Crystal & Space group & Case & Functional & Result \\
\hline
MoNb$_{5}$ & P4/mmm, #123 & - & BLYP & density of states within about 0.2 eV of the Fermi level 1.277 states/eV per atom \\
orthorhombic SnPd & - & - & AM05 & density of states within about 0.2 eV of the Fermi level 0.237 states/eV per atom \\
MgSr$_{2}$Ba & P4mm, #99 & - & HSE06 & density of states within about 0.2 eV of the Fermi level 1.111 states/eV per atom; mean Fermi velocity 2.167 10⁵ m/s \\
Al$_{2}$CuPtTi$_{2}$ & P$\bar{6}$m2, #187 & - & r²SCAN & density of states within about 0.2 eV of the Fermi level 0.804 states/eV per atom; Drude plasma energy (mean over directions) 4.169 eV; Drude plasma energy (in the basal plane) 2.696 eV; Drude plasma energy (along c) 6.132 eV; resistivity times mean free path, ρλ (mean over directions) 9.981 10⁻¹⁶ Ω m²; resistivity times mean free path, ρλ (in the basal plane) 21.67 10⁻¹⁶ Ω m² \\
InB$_{3}$Sb$_{2}$As$_{2}$ & Amm2, #38 & - & HSE06 & density of states within about 0.2 eV of the Fermi level 0.126 states/eV per atom \\
PdNb$_{2}$ & I4/mcm, #140 & -2.4% (001) biaxial strain, out-of-plane dimension fixed & PBEsol & density of states within about 0.2 eV of the Fermi level 1.095 states/eV per atom; energy relative to the unstrained cell 30.26 meV/atom; mean in-plane stress, positive in tension -12.62 GPa \\
Co$_{2}$CaAs$_{2}$ & P$\bar{3}$m1, #164 & - & MS-B86bl & density of states within about 0.2 eV of the Fermi level 0.799 states/eV per atom \\
Rh$_{3}$Ru & P$\bar{6}$m2, #187 & - & r2SCAN+SOC & density of states within about 0.2 eV of the Fermi level 1.312 states/eV per atom \\
IrSi$_{2}$ & Pnnm, #58 & - & optB88-vdW & density of states within about 0.2 eV of the Fermi level 0.351 states/eV per atom \\
W$_{3}$Ge & Pm$\bar{3}$n, #223 & - & r²SCAN & density of states within about 0.2 eV of the Fermi level 0.445 states/eV per atom \\
LaYGa2Zn2 & P-3m1 & - & HSEsol & density of states within about 0.2 eV of the Fermi level 0.405 states/eV per atom \\
CaMg$_{3}$ & P6$_{3}$/mmc, #194 & constrained to the Mg$_{3}$Y lattice & SCAN+rVV10 & density of states within about 0.2 eV of the Fermi level 0.574 states/eV per atom \\